Simulation summary

GaTi3N2 [No. 194]
functional: SevenNet-l3i5 (machine-learned potential)
compression modulus: 216 GPa

Tl [No. 194]
functional: PBEsol
compression modulus: 36 GPa
measured: bulk modulus 35.9 GPa (300 K)

Ir3Se8 [R-3]
functional: r2SCAN
compression modulus: 97 GPa

Cd2Hg2ZnSe5 [Cm]
functional: PBEsol
compression modulus: 54 GPa

Zn4Se3Te [Cm]
functional: PBEsol+D3
compression modulus: 71 GPa

InCoPt2 [No. 123]
functional: PBEsol
compression modulus: 206 GPa

La2AsTe [No. 166]
functional: SevenNet-l3i5 (machine-learned potential)
compression modulus: 56 GPa

LiRhSe2 [R-3m]
functional: PET-OMAD-S (machine-learned potential)
compression modulus: 62 GPa

Al3In2MgY3La3 [No. 44]
functional: PBEsol
compression modulus: 57 GPa

Sn2TlKBr6 [No. 146]
functional: r2SCAN
remark: doubtful: it relaxed to a cell whose proportions differ from the given one's by over 8%
compression modulus: 7 GPa

FeSeS [No. 31]
functional: SOGGA
compression modulus: 161 GPa

Cu4IrTa [No. 216]
functional: PET-OMat-S (machine-learned potential)
compression modulus: 199 GPa

Sc3Cu3SiSe8 [No. 81]
functional: PET-OMAD-S (machine-learned potential)
compression modulus: 50 GPa

ordered CaC2N2Se0.5S1.5 [No. 1]
functional: MACE-MPA-0+D3(BJ) (machine-learned potential)
compression modulus: 28 GPa

Mn2GeSiAs4 [I-4]
functional: SevenNet-l3i5 (machine-learned potential)
remark: not the ground state
compression modulus: 66 GPa

RhLa2 [No. 166]
functional: HSE06
compression modulus: 28 GPa